Computed values

Fr2SnH6 (space group P-3m1, no. 164)
functional: r²SCAN
bulk modulus: 16 GPa

Tl2LiAlH6 (space group Fm-3m, no. 225)
functional: SevenNet-l3i5 (machine-learned potential)
bulk modulus: 24 GPa

CrAg3Se4 (space group P-43m)
functional: MACE-MPA-0 (machine-learned potential)
bulk modulus: 18 GPa

RuAu7 (space group Fm-3m, no. 225)
functional: PET-OMat-S (machine-learned potential)
bulk modulus: 149 GPa

Cr4CoRh (space group F-43m, no. 216)
functional: PBEsol
bulk modulus: 264 GPa

CrCuPd6 (space group P4/mmm, no. 123)
functional: MACE-MPA-0 (machine-learned potential)
remark: not the ground state
bulk modulus: 148 GPa

LiTiIrSn (space group F-43m, no. 216)
functional: r²SCAN
bulk modulus: 156 GPa

La2Ni4CoSi3 (space group P-4m2, no. 115)
functional: SevenNet-l3i5 (machine-learned potential)
bulk modulus: 115 GPa

HfSc3Ru6Ni2 (space group R3m, no. 160)
functional: PET-OMat-S (machine-learned potential)
bulk modulus: 186 GPa

HfMn2Zn3 (space group P4/mmm), on the lattice of HfTi2Zn3
functional: HSE06
bulk modulus: 94 GPa

TiS2 (space group P63/mmc)
functional: vdW-DF2
bulk modulus: 38 GPa
experiment: TiS2 (P-3m1): bulk modulus = 45.9 GPa

Ti2Al5 (space group R-3m, no. 166)
functional: EAM (force field)
bulk modulus: 70 GPa